Calculated properties

| crystal | system | functional | remark | result |
|---|---|---|---|---|
| gas-phase reaction Ni(dmamp)2 + NH3 → Ni(NH2)(dmamp) + Hdmamp | dmamp: 1-dimethylamino-2-methyl-2-propoxo | ωB97M(2)//PBE0-D3(BJ) | not checked against measurements; the saddle lies below the separated products; far from the other functionals; a ground state's spin is unsure; the products need a change of spin; the barrier from the reactants' complex may be much higher | HTS − ΣH(separated reactants) at 298 K, one step 120.0 kJ mol⁻¹ |
| polar orthorhombic (Pca21) HfO2 with Ta on 6.25% of the cation sites and N on 3.12% of the anion sites | stress-free, one quasi-random Hf30Ta2O62N2 cell, uniform polarization reversal through the tetragonal structure | HSE06 on r2SCAN+rVV10 geometries | not checked against measurements; the tetragonal structure is distorted | ferroelectric switching barrier 74.4 meV per formula unit |
| aluminum- and molybdenum-doped TiO2 anatase (2 Al and 1 Mo in place of titanium in 8 formula units) | lowest-energy config. found, zero-stress cell, s.g. Cm, ideal-anatase axes a ≤ b, monodomain, const. strain, 0 K | PBEsol | the same calculation in r2SCAN+rVV10 missed its lab check | differential permittivity along b averaged over fields from −1 to +1 MV/cm 41.1; ΔPb at 1 MV/cm (stiffer polarity) 3.52 μC cm⁻²; stored energy density ∫E dP from 0 to 1 MV/cm along b, on the stiffer side of the P–E curve 1.74 J/cm³; induced polarisation along the b axis at 1 MV/cm (softer polarity) 3.57 μC cm⁻²; energy storage density at 1 MV/cm along b, in the softer direction 1.78 J/cm³ |
| single gas-phase pair of neutral V and Ba atoms | lowest-energy state found, with respect to the isolated atoms | scalar-relativistic CCSD(T) | not checked against measurements | pair interaction energy at an interatomic distance of 0.4 Å 3848.9 eV; pair interaction energy at an interatomic distance of 0.45 Å 2784.5 eV; pair interaction energy at an interatomic distance of 0.5 Å 2015.9 eV; pair interaction energy at an interatomic distance of 0.6 Å 1093.2 eV; pair interaction energy at an interatomic distance of 0.7 Å 643.3 eV; pair interaction energy at an interatomic distance of 0.8 Å 405.7 eV |
| lone Mo atom on a substrate-free pristine 1T-TiS2 single layer | at the relaxed adatom position | r2SCAN+rVV10 | - | Bader effective charge of Mo, positive for electron loss 0.85 e; Mo magnetic moment (Hirshfeld) 0.00 μ_B; total magnetic moment 0 μ_B; shortest Mo–S interatomic distance 2.26 angstrom; shortest Mo–Ti interatomic distance 2.80 angstrom |
| elementary step Ti(CH2)(CH3)* → Ti(CH3)* + CH2* on TiN(100) with mixed N/Ti termination | - | optB88-vdW//rev-vdW-DF2 | the same calculation in rev-vdW-DF2 missed its lab check | activation energy (Ea) relative to the adsorbed reactant state 2.06 eV |
| gallium arsenide (GaAs) | interstitial C (C_{i}), charge +1, spin 1/2, about C2v symmetry, nucleus: Ga with 4 As at 2.43 to 2.46 Å, 3.47 Å from the atom with the most spin, mean of 4 alike | HSE06 | the isotropic part lacks core polarization | smallest-magnitude principal value of the ⁶⁹Ga hyperfine tensor 106 MHz; gallium-69 hyperfine parameter along the principal axis of second-strongest coupling 106 MHz; gallium-69 hyperfine parameter along the principal axis of strongest coupling 133 MHz |
| hydrolysis of the Ga–P bond in the GaP cluster model Ga(OH)2(H2O)-PH2 by H2O in aqueous solution | hydrolysis pathway, in pure water, 4 extra water molecules treated explicitly | ωB97M-V/C-PCM//B3LYP-D4 | this method missed its lab check; the change with temperature is unreliable; the metal has fewer neighbors than in many solids, so may react far more easily than its film; the metal may hold too few waters; ωB97M-V's barriers on metals are below measured ones | common logarithm of the transition-state theory (TST) rate per bond per second in pure water at 80 °C 1.3; common logarithm of the transition-state theory (TST) rate per bond per second in pure water at 160 °C 2.4 |
| HCHO adspecies on the Si termination of TaSi2(10-12) | - | rev-vdW-DF2 | this method missed its lab check; the surface itself rearranges | Ead (negative = bound) -1.97 eV; formation energy taking CH4(g), H2O(g) and H2(g) as reference states 0.37 eV |
| amorphous InGaZnO4 of low density (5.53 g/cm³) | In atom (neighbours O at 2.09, 2.10, 2.13, 2.19 and 2.21 Å; H at 2.23 Å; nearest metal Ga at 2.95 Å; 2.23 Å from the defect) at an O vacancy holding two H (charge +1; as two H on metals; the missing O was bonded to 2 In, 1 Ga and 1 Zn; nearest metals Ga at 1.7 Å, Zn at 2.0 Å, In at 2.6 Å, In at 2.9 Å and Ga at 3.1 Å) | LAK on r2SCAN geometries | a learned potential made the glass; the structure isn't a minimum in HSE06; the isotropic part lacks core polarization; this form is never the stable one in HSE06 | a_iso(¹¹⁵In) -64.2 MHz; principal ¹¹⁵In hyperfine coupling constant of least magnitude -52.1 MHz; principal value of A(¹¹⁵In) with the second-largest magnitude -65.7 MHz; largest-magnitude eigenvalue of the In-115 hyperfine matrix -75.0 MHz |
| amorphous 4:2:3 indium-gallium-zinc oxide | O atom (bonded to 1 In and 2 Ga; 2.97 Å from the defect) at interstitial H (charge +1; as a hydroxyl; nearest metals Zn at 2.5 Å, Zn at 2.5 Å, In at 2.5 Å, Ga at 2.8 Å and Ga at 2.8 Å) | r²SCAN | such values missed their lab check; a learned potential made the glass | ¹⁷O quadrupolar coupling constant C_Q 5.63 MHz; quadrupole asymmetry parameter η 0.42 |
| a free-standing (-111) film of 3 cation layers cut from monoclinic (P21/c) Hf0.5Zr0.5O2 | Hf and Zr in alternate planes, in-plane lattice relaxed, with areas as cut, bare | r2SCAN+rVV10 | not checked against measurements | lower principal in-plane strain from the bulk's lattice (positive if tensile) -2.28 %; higher principal in-plane strain from the bulk's lattice (positive if tensile) -0.54 %; energy gained by relaxing the in-plane lattice 22.5 meV per cation |
| SiF2N(CH3)2* dissociation to SiFN(CH3)2* + F* over the hexagonal MoSi2(10-11) surface with Si termination | - | harmonic transition-state theory on r2SCAN+rVV10//rev-vdW-DF2 | the same calculation in rev-vdW-DF2 missed its lab check on barriers; the surface itself rearranges; the barrier may be too low, as DFT didn't follow the whole path | 200 °C forward rate constant, log10(k/s⁻¹) 4.2; 300 °C forward rate constant, log10(k/s⁻¹) 5.7; 400 °C forward rate constant, log10(k/s⁻¹) 6.8; lg(k_rev/s⁻¹) at 300 °C, site-normalised, unit coverages 6.4 |
| MeNH2 adsorbed on bare NiAl(110) | molecular adsorption, coverage 1.08 nm⁻² | r2SCAN+rVV10 | - | length of the shortest adsorbate-to-surface N-Al bond 2.07 angstrom; largest change in C–N bond distance upon adsorption 0.018 angstrom; largest change in N–H bond distance upon adsorption 0.008 angstrom; largest change in C–H bond distance upon adsorption -0.007 angstrom |
| dimerized Si(100)-(2×1) slab with one Si–OH and one Si–H bond per dimer (all Si–OH on the same side of the row) | band of the O-H stretch of OH bonded to Si (4 modes per cell), supercell cross-section 1.2 nm² | rev-vdW-DF2 | - | average interatomic distance in the bonds that stretch 0.974 angstrom |
| hydrolysis of the B–N bond in the SiBN cluster model B(OH)2-NHSiH3 by H2O in aqueous solution | neat H₂O, associative path, 3 added explicit H₂O | r2SCAN-D4/SMD//B3LYP-D4 | this method missed its lab check; the change with temperature is unreliable | common logarithm of the transition-state theory (TST) rate per bond per second in pure water at 80 °C 1.8; common logarithm of the transition-state theory (TST) rate per bond per second in pure water at 160 °C 2.1 |